{"compound": "gaseous TiH", "system": "name: titanium monohydride", "method": "binary-encounter-Bethe (BEB) theory on G0W0 levels//ωB97X-D3(BJ)", "remark": "not checked against measurements", "peak electron-impact total ionization cross section (TICS) [Å²]": 6.07, "electron energy at which the ionization cross section peaks [eV]": 56}
{"compound": "splitting of adsorbed cyclo[CH(SiCl₃)CHCHCHCH] into adsorbed Cp and adsorbed SiCl₃ on the Si/Ti-terminated (0001) facet of Ti₅Si₃", "method": "harmonic transition-state theory on RPBE//rev-vdW-DF2", "remark": "the program warned about an electronic state; only an estimate, as no saddle converged; further bonds break past the saddle", "decadic logarithm of the forward rate coefficient in s⁻¹ at 200 °C": 6.2, "decadic logarithm of the forward rate coefficient in s⁻¹ at 300 °C": 7.5, "decadic logarithm of the forward rate coefficient in s⁻¹ at 400 °C": 8.4, "log10 kb (s⁻¹ per site, unit coverages) at 300 °C": -10.6, "log10 of the fraction of gas-phase collisions with the surface that lead to reaction at 300 °C": -6.7}
{"compound": "H loss from adsorbed NH₃ to give NH₂* and H* on Ir(111) after preadsorption of 1.2 C5H5 per nm²", "system": "1.61 nm² cell", "method": "rev-vdW-DF2", "remark": "this method missed its lab check on clean surfaces' barriers; the clean surface's cell may differ in width", "transition-state destabilisation relative to the clean surface, both energies referenced to the gas (positive = less stable) [eV]": 0.19}
{"compound": "bare CoSi2(111), ending in a Si-Co-Si trilayer", "system": "Sn atom (bonded to 2 Cl, and to Si of the surface) of intact adsorbed SnCl4, coverage 0.91 per nm²", "method": "RPBE ΔSCF on r2SCAN+rVV10 geometries", "remark": "not checked against measurements; partly dissociated, with a bond stretched by over 18%; at best metastable, as a reacted form is lower", "shift in Sn 3d5/2 core ionisation energy (binding energy plus adsorbate-free surface work function) relative to tin attached to 4 Cl in SnCl₄ gas [eV]": -3.50}